formula  symmetry  functional  result
CaCoFeF6  P42nm  r2SCAN+U  rms displacement of Ca along c at 298 K 0.087 Å; u_rms,⊥c(Ca, 298 K) 0.104 Å; rms displacement of Co along c at 298 K 0.079 Å; u_rms,⊥c(Co, 298 K) 0.091 Å; rms displacement of Fe along c at 298 K 0.081 Å; u_rms,⊥c(Fe, 298 K) 0.093 Å
CaY₂S₄  Pnma, No. 62  r²SCAN  RMS atomic displacement (S, a axis, 298 K) 0.089 Å; root mean square displacement (RMSD) of S along the crystallographic b axis at 298 K 0.088 Å; rms displacement of S along c at 298 K 0.093 Å
BaYInO4  P21/c  r²SCAN  RMS atomic displacement (In, a axis, 298 K) 0.068 Å; root mean square displacement (RMSD) of In along the crystallographic b axis at 298 K 0.070 Å; rms displacement of In along c at 298 K 0.061 Å; RMS atomic displacement (O, a axis, 298 K) 0.092 Å; root mean square displacement (RMSD) of O along the crystallographic b axis at 298 K 0.091 Å; rms displacement of O along c at 298 K 0.093 Å
KInBr₄ (potassium tetrabromoindate)  Pnna, No. 52  r2SCAN+rVV10  RMS atomic displacement (K, a axis, 298 K) 0.174 Å; root mean square displacement (RMSD) of K along the crystallographic b axis at 298 K 0.196 Å; rms displacement of K along c at 298 K 0.205 Å; RMS atomic displacement (In, a axis, 298 K) 0.158 Å; root mean square displacement (RMSD) of In along the crystallographic b axis at 298 K 0.184 Å; rms displacement of In along c at 298 K 0.177 Å
Ca₄PtO₆  R3̄c, No. 167  r²SCAN  rms displacement of Ca along c at 298 K 0.077 Å; u_rms,⊥c(Ca, 298 K) 0.083 Å; rms displacement of Pt along c at 298 K 0.052 Å; u_rms,⊥c(Pt, 298 K) 0.057 Å; rms displacement of O along c at 298 K 0.077 Å; u_rms,⊥c(O, 298 K) 0.091 Å
Bi₂O₃ (bismuth oxide)  P2₁/c, No. 14  r²SCAN  RMS atomic displacement (Bi, a axis, 298 K) 0.102 Å; root mean square displacement (RMSD) of Bi along the crystallographic b axis at 298 K 0.099 Å; rms displacement of Bi along c at 298 K 0.099 Å; RMS atomic displacement (O, a axis, 298 K) 0.137 Å; root mean square displacement (RMSD) of O along the crystallographic b axis at 298 K 0.107 Å; rms displacement of O along c at 298 K 0.112 Å
Hf₃Al₂  P4₂/mnm, No. 136  r²SCAN  rms displacement of Hf along c at 298 K 0.083 Å; u_rms,⊥c(Hf, 298 K) 0.073 Å; rms displacement of Al along c at 298 K 0.081 Å; u_rms,⊥c(Al, 298 K) 0.075 Å
Ti₂Fe₃Sb₂  R3m, No. 160  r²SCAN  rms displacement of Ti along c at 298 K 0.069 Å; u_rms,⊥c(Ti, 298 K) 0.068 Å; rms displacement of Fe along c at 298 K 0.067 Å; u_rms,⊥c(Fe, 298 K) 0.065 Å; rms displacement of Sb along c at 298 K 0.064 Å; u_rms,⊥c(Sb, 298 K) 0.063 Å
TlEuMo₂O₈  P4/nnc, No. 126  r²SCAN  rms displacement of O along c at 298 K 0.113 Å; u_rms,⊥c(O, 298 K) 0.116 Å
Ca₂RuO₄ (dicalcium ruthenate)  P2₁/c, No. 14  r²SCAN  RMS atomic displacement (Ca, a axis, 298 K) 0.082 Å; root mean square displacement (RMSD) of Ca along the crystallographic b axis at 298 K 0.102 Å; rms displacement of Ca along c at 298 K 0.110 Å; RMS atomic displacement (Ru, a axis, 298 K) 0.062 Å; root mean square displacement (RMSD) of Ru along the crystallographic b axis at 298 K 0.057 Å; rms displacement of Ru along c at 298 K 0.061 Å
Ba2Ca2BiAsO  I4mm  r2SCAN+rVV10  rms displacement of Ba along c at 298 K 0.116 Å; u_rms,⊥c(Ba, 298 K) 0.103 Å; rms displacement of Ca along c at 298 K 0.103 Å; u_rms,⊥c(Ca, 298 K) 0.094 Å; rms displacement of Bi along c at 298 K 0.094 Å; u_rms,⊥c(Bi, 298 K) 0.091 Å
Ti₃Rh₅  Pbam, No. 55  r²SCAN  RMS atomic displacement (Ti, a axis, 298 K) 0.073 Å; root mean square displacement (RMSD) of Ti along the crystallographic b axis at 298 K 0.072 Å; rms displacement of Ti along c at 298 K 0.070 Å; RMS atomic displacement (Rh, a axis, 298 K) 0.071 Å; root mean square displacement (RMSD) of Rh along the crystallographic b axis at 298 K 0.070 Å; rms displacement of Rh along c at 298 K 0.068 Å
AlB2-type tantalum diboride  -  r²SCAN  rms displacement of Ta along c at 298 K 0.061 Å; u_rms,⊥c(Ta, 298 K) 0.048 Å; rms displacement of B along c at 298 K 0.064 Å; u_rms,⊥c(B, 298 K) 0.057 Å
Ni₂ZrSb  P6₃/mmc, No. 194  r²SCAN  rms displacement of Ni along c at 298 K 0.096 Å; u_rms,⊥c(Ni, 298 K) 0.083 Å; rms displacement of Zr along c at 298 K 0.066 Å; u_rms,⊥c(Zr, 298 K) 0.072 Å; rms displacement of Sb along c at 298 K 0.079 Å; u_rms,⊥c(Sb, 298 K) 0.069 Å
BaVAs₂O₈  P2₁/c, No. 14  r2SCAN+U  RMS atomic displacement (Ba, a axis, 298 K) 0.128 Å; root mean square displacement (RMSD) of Ba along the crystallographic b axis at 298 K 0.114 Å; rms displacement of Ba along c at 298 K 0.105 Å; RMS atomic displacement (V, a axis, 298 K) 0.091 Å; root mean square displacement (RMSD) of V along the crystallographic b axis at 298 K 0.083 Å; rms displacement of V along c at 298 K 0.087 Å
double perovskite Ca₂MnWO₆  -  r2SCAN+U  RMS atomic displacement (Ca, a axis, 298 K) 0.086 Å; root mean square displacement (RMSD) of Ca along the crystallographic b axis at 298 K 0.081 Å; rms displacement of Ca along c at 298 K 0.091 Å; RMS atomic displacement (Mn, a axis, 298 K) 0.077 Å; root mean square displacement (RMSD) of Mn along the crystallographic b axis at 298 K 0.074 Å; rms displacement of Mn along c at 298 K 0.073 Å
YMnS₃  Pnma, No. 62  r²SCAN  RMS atomic displacement (Y, a axis, 298 K) 0.085 Å; root mean square displacement (RMSD) of Y along the crystallographic b axis at 298 K 0.103 Å; rms displacement of Y along c at 298 K 0.099 Å; RMS atomic displacement (Mn, a axis, 298 K) 0.111 Å; root mean square displacement (RMSD) of Mn along the crystallographic b axis at 298 K 0.086 Å; rms displacement of Mn along c at 298 K 0.091 Å
Y3AgO6  P-1  r²SCAN  RMS atomic displacement (O, a axis, 298 K) 0.080 Å; root mean square displacement (RMSD) of O along the crystallographic b axis at 298 K 0.075 Å; rms displacement of O along c at 298 K 0.081 Å
BaV₁₀O₁₅  Cmce, No. 64  r2SCAN+U  RMS atomic displacement (Ba, a axis, 298 K) 0.097 Å; root mean square displacement (RMSD) of Ba along the crystallographic b axis at 298 K 0.094 Å; rms displacement of Ba along c at 298 K 0.092 Å; RMS atomic displacement (V, a axis, 298 K) 0.059 Å; root mean square displacement (RMSD) of V along the crystallographic b axis at 298 K 0.059 Å; rms displacement of V along c at 298 K 0.058 Å
Hg2CdZnS4  I-42m  r²SCAN  rms displacement of S along c at 298 K 0.115 Å; u_rms,⊥c(S, 298 K) 0.118 Å
Ca₃Ga₂P₄  C2/c, No. 15  r²SCAN  RMS atomic displacement (Ca, a axis, 298 K) 0.097 Å; root mean square displacement (RMSD) of Ca along the crystallographic b axis at 298 K 0.094 Å; rms displacement of Ca along c at 298 K 0.132 Å; RMS atomic displacement (Ga, a axis, 298 K) 0.089 Å; root mean square displacement (RMSD) of Ga along the crystallographic b axis at 298 K 0.085 Å; rms displacement of Ga along c at 298 K 0.089 Å
PdBi  P6₃/mmc, No. 194  r²SCAN  rms displacement of Pd along c at 298 K 0.092 Å; u_rms,⊥c(Pd, 298 K) 0.120 Å; rms displacement of Bi along c at 298 K 0.110 Å; u_rms,⊥c(Bi, 298 K) 0.100 Å
Na₂UO₂(BO₃)  Cmcm, No. 63  r2SCAN+U  RMS atomic displacement (B, a axis, 298 K) 0.117 Å; root mean square displacement (RMSD) of B along the crystallographic b axis at 298 K 0.066 Å; rms displacement of B along c at 298 K 0.066 Å; RMS atomic displacement (O, a axis, 298 K) 0.144 Å; root mean square displacement (RMSD) of O along the crystallographic b axis at 298 K 0.102 Å; rms displacement of O along c at 298 K 0.104 Å
NiCr₂TiO₆  R3, No. 146  r2SCAN+U  rms displacement of O along c at 298 K 0.068 Å; u_rms,⊥c(O, 298 K) 0.064 Å